DFT results

With DFT-r2SCAN, we obtain for Ge$_{11}$Si$_{18}$P$_3$ [No. 1] a C44 of 46.2 GPa, a C55 of 43.5 GPa, a C66 of 41.8 GPa, a C14 of -6.7 GPa, a C15 of 15.4 GPa and a C16 of -5.7 GPa.
Calculations on Bi2TeSe2 [Immm] with r2SCAN+rVV10 yield a C11 of 67.5 GPa, a C12 of 16.8 GPa, a C13 of 14.6 GPa, a C22 of 125 GPa, a C23 of 17.8 GPa and a C33 of 24.1 GPa.
With r2SCAN+rVV10, we obtain for Hg₃UTe₂Cl₆ [P2₁/c, monoclinic] a C11 of 26.6 GPa, a C12 of 17.4 GPa, a C13 of 14.2 GPa, a C22 of 30.5 GPa, a C23 of 13.4 GPa and a C33 of 35.6 GPa.
With DFT-r2SCAN, we obtain for Pt4SiB [C2/m] a C46 of 15.0 GPa.
With DFT-r2SCAN, we obtain for Co$_2$Te$_3$ [No. 167] a C11 of 141 GPa, a C12 of 39.7 GPa, a C13 of 48.3 GPa, a C33 of 116 GPa, a C44 of 49.7 GPa and a C14 of 2.2 GPa.
Calculations on BaF$_4$ [No. 11] with DFT-r2SCAN yield a C46 of -6.2 GPa.
With DFT-r2SCAN, we obtain for Sc$_4$GaTe$_3$ [No. 13] a C11 of 117 GPa, a C12 of 35.1 GPa, a C13 of 45.3 GPa, a C22 of 112 GPa, a C23 of 43.2 GPa and a C33 of 105 GPa.
Calculations on MgNiPtO$_4$ [No. 74] with r2SCAN+U yield a C11 of 232 GPa, a C12 of 105 GPa, a C13 of 135 GPa, a C22 of 319 GPa, a C23 of 142 GPa and a C33 of 212 GPa.
With DFT-r2SCAN, we obtain for K$_2$LiInMo$_3$O$_{12}$ [No. 4] a C46 of 6.8 GPa.
With r2SCAN+rVV10, we obtain for C5H5CoN5O3 [P-1] a C24 of -16.2 GPa, a C25 of -3.6 GPa, a C26 of 14.2 GPa, a C34 of -6.1 GPa, a C35 of -2.1 GPa and a C36 of 2.9 GPa.
Calculations on C3H9SBr [P21/m] with r2SCAN+rVV10 yield a C44 of 9.7 GPa, a C55 of 2.9 GPa, a C66 of 7.3 GPa, a C15 of 0.4 GPa, a C25 of -0.7 GPa and a C35 of 3.6 GPa.
With r2SCAN+rVV10, we obtain for Ba5RhBi2 [Pbam] a C11 of 35.4 GPa, a C12 of 16.6 GPa, a C13 of 23.0 GPa, a C22 of 51.0 GPa, a C23 of 21.1 GPa and a C33 of 56.4 GPa.
With DFT-r2SCAN, we obtain for Ti$_6$ON [No. 163] a C11 of 247 GPa, a C12 of 135 GPa, a C13 of 110 GPa, a C33 of 289 GPa, a C44 of 96.6 GPa and a C15 of -2.8 GPa.
With DFT-r2SCAN, we obtain for SrIrSi$_2$ [No. 63] a C44 of 54.8 GPa, a C55 of 37.8 GPa and a C66 of 37.3 GPa.
With DFT-r2SCAN, we obtain for HfTi$_4$Bi$_4$ [No. 87] a C16 of 2.3 GPa.
With DFT-r2SCAN, we obtain for La2MnIr4Ga3 [P-4m2] a C11 of 210 GPa, a C12 of 86.1 GPa, a C13 of 118 GPa, a C33 of 193 GPa, a C44 of 37.2 GPa and a C66 of 44.3 GPa.
Calculations on Bi$_6$GaNb$_3$O$_{18}$ [No. 1] with DFT-r2SCAN yield a C45 of 1.0 GPa, a C46 of -0.4 GPa and a C56 of -4.0 GPa.
Calculations on CoC4O4·4H2O [C2/c] with r2SCAN+U+rVV10 yield a C11 of 37.7 GPa, a C12 of 45.0 GPa, a C13 of 13.4 GPa, a C22 of 118 GPa, a C23 of 23.4 GPa and a C33 of 40.9 GPa.
Calculations on C16H12CdN6O4 [C2/c] with r2SCAN+rVV10 yield a C44 of 6.4 GPa, a C55 of 23.1 GPa, a C66 of 4.8 GPa, a C15 of 11.9 GPa, a C25 of -3.6 GPa and a C35 of 22.9 GPa.
With DFT-r2SCAN, we obtain for MoAl$_3$ [No. 12] a C11 of 307 GPa, a C12 of 108 GPa, a C13 of 45.1 GPa, a C22 of 250 GPa, a C23 of 90.1 GPa and a C33 of 289 GPa.
With DFT-r2SCAN, we obtain for Y3Ag2Ga4 [C2/m] a C44 of 53.3 GPa, a C55 of 42.6 GPa, a C66 of 57.2 GPa, a C15 of -15.4 GPa, a C25 of -1.3 GPa and a C35 of -17.0 GPa.
Calculations on Y$_2$RhSn [No. 11] with DFT-r2SCAN yield a C11 of 130 GPa, a C12 of 49.9 GPa, a C13 of 38.4 GPa, a C22 of 117 GPa, a C23 of 77.4 GPa and a C33 of 109 GPa.
Calculations on Ca2PtAg [P21/m] with DFT-r2SCAN yield a C11 of 84.1 GPa, a C12 of 46.1 GPa, a C13 of 33.8 GPa, a C22 of 87.0 GPa, a C23 of 46.2 GPa and a C33 of 66.0 GPa.
With r2SCAN+rVV10, we obtain for triclinic boron trihydroxide a C24 of -2.2 GPa, a C25 of -4.0 GPa, a C26 of -14.6 GPa, a C34 of -0.5 GPa, a C35 of -8.8 GPa and a C36 of -4.8 GPa.
Calculations on Ca$_2$Ga$_3$Al$_2$ [No. 12] with DFT-r2SCAN yield a C11 of 90.0 GPa, a C12 of 39.2 GPa, a C13 of 27.2 GPa, a C22 of 111 GPa, a C23 of 28.4 GPa and a C33 of 103 GPa.
Calculations on Cu2O(SO4) [Pnnm] with DFT-r2SCAN yield a C44 of 10.7 GPa, a C55 of 23.7 GPa and a C66 of 39.3 GPa.
Calculations on NbWSeS$_3$ [No. 6] with r2SCAN+rVV10 yield a C46 of 3.9 GPa.
Calculations on Y$_5$Sc$_4$Mg [No. 10] with DFT-r2SCAN yield a C44 of 33.7 GPa, a C55 of 36.3 GPa, a C66 of 34.6 GPa, a C15 of 3.2 GPa, a C25 of -5.2 GPa and a C35 of -2.2 GPa.
Calculations on anticotunnite sodium monosulfide with DFT-r2SCAN yield a C11 of 54.8 GPa, a C12 of 14.6 GPa, a C13 of 17.6 GPa, a C22 of 56.2 GPa, a C23 of 21.1 GPa and a C33 of 63.6 GPa.
Calculations on PtZn4 [I4/m] with DFT-r2SCAN yield a C11 of 187 GPa, a C12 of 102 GPa, a C13 of 117 GPa, a C33 of 169 GPa, a C44 of 76.0 GPa and a C66 of 69.0 GPa.
Calculations on wurtz-kesterite Ag$_2$ZnSiS$_4$ with DFT-r2SCAN yield a C11 of 116 GPa, a C12 of 49.3 GPa, a C13 of 50.5 GPa, a C22 of 89.3 GPa, a C23 of 54.2 GPa and a C33 of 92.5 GPa.
With DFT-r2SCAN, we obtain for Cu$_2$(PO$_4$)F [No. 15] a C44 of 46.6 GPa, a C55 of 64.6 GPa, a C66 of 45.4 GPa, a C15 of -13.3 GPa, a C25 of -9.6 GPa and a C35 of 13.5 GPa.